DFT results

- amorphous InGaZnO4 with an amorphous HfO2 overlayer, O atom (bonded to 1 H at 0.99 Å, 1 Zn at 1.99 Å and 1 In at 2.02 Å; bonded to the added H; 2.1 Å into the amorphous InGaZnO4 from the interface) at Si on Ga's site with added H (charge +2; 2.6 Å into the amorphous InGaZnO4 from the interface) in a stack: hybrid DFT (HSE06) (remark: one small model of the interface; includes a wider rearrangement of the stack) intrinsic-atomic-orbital (IAO) charge of O (ground state) -0.96 e
- Al2O3 film on the Si(001) substrate, O atom (bonded to 2 Si at 1.65 to 1.67 Å with an angle of 146°; 2.0 Å from the defect's centre; 0.1 Å into the Si from the interface) at a Si dangling bond (backed by two Si and one O) with added F (charge 0; 0.2 Å into the Si from the interface) in a stack: hybrid DFT (HSE06) (remark: one small model of the interface) intrinsic-atomic-orbital (IAO) charge of O (ground state) -0.88 e
- amorphous InGaZnO4 with an amorphous SiO2 overlayer, O atom (bonded to 1 N at 1.26 Å and 1 Zn at 2.10 Å with an angle of 108°; bonded to the added N; 1.7 Å into the amorphous InGaZnO4 from the interface) at an O vacancy with added N (charge +5; 0.9 Å into the amorphous InGaZnO4 from the interface) in a stack: hybrid DFT (HSE06) (remark: one small model of the interface; includes a wider rearrangement of the stack; an unsure alignment; atoms move off their sites) intrinsic-atomic-orbital (IAO) charge of O (ground state) -0.48 e
- amorphous In3GaZn2O8 with an amorphous Al2O3 overlayer, O atom (bonded to 1 N at 1.42 Å and 2 In at 2.17 to 2.23 Å; bonded to the added N; 6.9 Å into the amorphous In3GaZn2O8 from the other interface) at an O vacancy with added N (charge +4; spin moment 1 μB; 6.9 Å into the amorphous In3GaZn2O8 from the interface) in a stack: hybrid DFT (HSE06) (remark: one small model of the interface; includes a wider rearrangement of the stack; an unsure alignment; atoms move off their sites) intrinsic-atomic-orbital (IAO) charge of O (ground state) -0.49 e